Computed values

Calculations on BiGe2S6Sb [Cm] with PET-MAD-S 1.6 (machine-learned potential) yield a B_0 of 24 GPa.
Calculations on GeO4Ti [I-4m2] with r2SCAN yield a B_0 of 204 GPa.
Calculations on Ni3O8SbZn2 [R-3m] with PBEsol (remark: not the ground state) yield a B_0 of 175 GPa.
Calculations on AlCu2Ti3 [P4/mmm] with PET-OMat-S (machine-learned potential) yield a B_0 of 117 GPa.
With PET-OMat-S (machine-learned potential), we obtain for Al2SbBi [R-3m] a B_0 of 56 GPa.
With rev-vdW-DF2, we obtain for Sn3S5Te [P31m] a B_0 of 32 GPa.
Calculations on Al5CuIrTa [P3m1] with PET-OMat-S (machine-learned potential) yield a B_0 of 130 GPa.
With PBEsol, we obtain for Pd2Ta5 [I4/mmm] a B_0 of 216 GPa.